an isolated pair of neutral Ag and Hf atoms, lowest electronic state found, relative to the separate atoms by scalar-relativistic LDA (remark: not checked against measurements; lacks spin-orbit coupling, which matters here) => interaction energy (1.1 Å apart) 145.7 eV, interaction energy (1.2 Å apart) 91.73 eV, interaction energy (1.3 Å apart) 57.88 eV, interaction energy (1.4 Å apart) 36.35 eV, interaction energy (1.5 Å apart) 22.64 eV, interaction energy (1.6 Å apart) 13.87 eV
slab model of the orthorhombic Pca21 HfO<sub>2</sub> (011) surface (free-standing, 6 cation layers), [001] polar axis, 1×2 in-plane supercell, 1 extra O²⁻ on the positive surface and 1 missing from the negative surface per 74 Å² by HSE06 on r2SCAN+rVV10 geometries (remark: not checked against measurements; the k-mesh can miss a band edge) => electron affinity (from the bulk band edge, polarization's positive face) 0.80 eV, electron affinity (from the bulk band edge, polarization's negative face) 1.49 eV